## bare Ru(0001) versus methylated amorphous SiO2 (a model of SiOCH), with 2.8 Si-CH3 and 1.4 OH per nm², initial uptake of RuO4 after the inhibitor aniline (100 Pa; a layer with a one-molecule gap in each cell wherever it stays), precursor at 10 Pa
transition-state theory on rev-vdW-DF2//r²SCAN+rVV10 (no better than guessing on published processes) results
remark: this method missed its lab check on sticking probabilities; first steps on ideal surfaces, not a film's selectivity; one patch of a glass that a learned potential made; the slab may have a lower form; this approach missed its lab check on selectivity; uptake on Ru(0001) may be too high; uptake on SiOCH is rough
log10 of the uptake rate on Ru(0001) over that on SiOCH (150 °C): 13.8
log10 of the uptake rate on Ru(0001) over that on SiOCH (250 °C): 11.9
log10 of the uptake rate on Ru(0001) over that on SiOCH (350 °C): 10.6